Simulation summary

At the PBEsol level, Ge4Sn2SeTe5 (Cm, monoclinic) (remark: doubtful: the gap is so narrow that the bands may be inverted) shows a hole effective mass (harmonic mean over directions) of 0.059 m₀.
At the MGGAC level, the (100) surface of LaNi2SbN (Cmcm) (3.8 Å film) shows a vacuum work function of 3.12 eV.
According to r2SCAN, a neutral Ga vacancy in GaAl5P6 (R3) (48-atom cell, from the pure elements) has an energy of formation of 4.94 eV.
According to HSE06, a neutral V_Cu center (site 3 of 5) in AuCu5Sn5Bi (P1, triclinic) (24-atom cell) has a near-Fermi-level density of states (DOS, window half-width ≈ 0.4 eV) of 0.338 states/eV per atom.
At the PBEsol level, a Cd_Mg center (next to 4 Hf and 8 In) in Mg3HfIn4 (C2/m, monoclinic) (1 in 12) shows a substitution energy of 0.18 eV.
According to TPSS, Y4N2Br3Cl3 (Cm) (remark: doubtful: it includes the strain energy of another functional's geometry) has a formation energy of -2.10 eV atom⁻¹.
According to PBEsol, the UPtAl(10-10) surface (P-62m, hexagonal) (17.8 Å film) has a vacuum work function of 3.12 eV.
According to PBEsol, a Fe_B center (6-fold site) in alpha-boron (1 in 48) has a substitution energy of 2.97 eV.
At the PBEsol level, the Ta4GaB(101) surface (P4/mcc, tetragonal) (9.6 Å film) shows a vacuum work function of 3.93 eV.
At the MGGAC level, a neutral V_Ti center (site 1 of 2) in SrCaTi2N4 (P4mm, tetragonal) (32-atom cell) shows a maximum local spin moment of 0.738 μB.
According to WC, calcium peroxide (C2/c, monoclinic) has a volume of 12.2 Å³/atom.
At the r2SCAN level, a Zr_La center in LaRuFeSi2 (I-4m2, tetragonal) (1 in 5) shows a lattice parameter a of 4.115 Å, a unit-cell parameter c of 9.733 Å, an avg. dopant–NN distance (18 neighbors) of 3.196 Å and a volume change per atom of -3.554 %.
According to optPBE-vdW, the Hf3N(11-20) surface (P6322, hexagonal) (8.3 Å film) has a near-Fermi-level density of states (DOS, window half-width ≈ 0.2 eV) of 1.084 states/eV per atom.
At the PBEsol+DMFT level, a Be_Mg center in CaMgRuH6 (F-43m, cubic) (1 in 8) shows a long-time d-shell moment in the paramagnet (maximum over sites) of 0.039 μB and an instantaneous d-shell moment (maximum over sites) of 1.208 μB.
According to optB88-vdW, an atomically thin sheet of Re2SSeTe2 (P-1, triclinic) (1 layer) has a calculated band gap of 1.13 eV.
According to PBEsol, Ba5Sr2Au2 (P-3m1) has a lowest optical phonon frequency at Γ (imaginary shown as negative) of 13.47 cm^-1.
According to r2SCAN, Sr3SbO6 (R-3, rhombohedral) has a lattice parameter a of 6.101 Å and a unit-cell parameter c of 14.38 Å.
According to HSE06, the Rh5Cu(101) surface (P4/mmm, tetragonal) (5.2 Å film) (remark: doubtful: it includes the strain energy of another functional's geometry) has a specific surface energy of 2.38 J/m2.
According to PBEsol, the La8AgCu2(010) surface (C2/m, monoclinic) (7.7 Å film) has a near-Fermi-level density of states (DOS, window half-width ≈ 0.2 eV) of 1.505 states/eV per atom.
According to PBEsol, Sb substituting for Ge (site 2 of 2) in BaCaRh2Ge2 (P4mm) (1 in 8) (remark: doubtful: the average over energy may be far from the value at the Fermi level itself, and can even change the other way) has a near-Fermi-level density of states (DOS, window half-width ≈ 0.4 eV) of 0.551 states/eV per atom.
According to PBEsol, Zr3Fe2Ir (P4/mmm) has a bulk modulus of 175 GPa.
According to r2SCAN-L, trimanganese silicide (Fm-3m, cubic) has a near-Fermi-level density of states (DOS, window half-width ≈ 0.4 eV) of 0.805 states/eV per atom, a spin polarization around the Fermi energy of -14.57 % and a maximum local spin moment of 1.608 μB. Measurements on Mn3Si (Fm-3m) find an ordered moment of 0.19 μB (DO3, for Mn, A,C site).
At the PBEsol+SOC level, Al substituting for Ga in V5Ga2Si (I4/mcm) (25% Al) shows a near-Fermi-level density of states (DOS, window half-width ≈ 0.4 eV) of 0.637 states/eV per atom.
According to HSE12, the Ga2Al2NP3(11-20) surface (P3m1, trigonal) (5.5 Å film) has a calculated minimum direct band gap of 2.331 eV.
According to PBEsol, Ba2Pd6GaAs (R-3m, rhombohedral) has a lowest optical phonon frequency at Γ (imaginary shown as negative) of 36.94 cm^-1.
According to PBEsol, a Sn_In center in CoNi2InSb (P-6m2, hexagonal) (1 in 6) has a near-Fermi-level density of states (DOS, window half-width ≈ 0.4 eV) of 0.813 states/eV per atom, a spin polarization around the Fermi energy of -7.47 % and a maximum local spin moment of 0.250 μB.
According to r2SCAN+SOC, Hf4MoWSi4 (P4/m, tetragonal) has a volume of 16.5 Å³/atom.
According to PBEsol, the Ta4Nb5(10-10) surface (P-3m1, trigonal) (12.0 Å film) has a near-Fermi-level density of states (DOS, window half-width ≈ 0.2 eV) of 1.308 states/eV per atom.
According to r2SCAN, a neutral Ge-on-Cu antisite (4-fold site) in La2Cu3PtGe4 (P-4m2) (30-atom cell) has a near-Fermi-level density of states (DOS, window half-width ≈ 0.4 eV) of 0.349 states/eV per atom.
At the PBEsol level, Gd3CuO6 (P-1) shows a formation energy of -2.81 eV atom⁻¹.
According to r2SCAN, a Mo_Nb center in Heusler NbCo2Al (1 in 8) has a lattice parameter a of 5.927 Å, an avg. dopant–NN distance (8 neighbors) of 2.542 Å and a volume change per atom of -0.412 %.
At the r2SCAN level, the (100) surface of Cd3SnSe4 (I-42m) (15.6 Å film) shows a VBM depth below vacuum of 5.20 eV.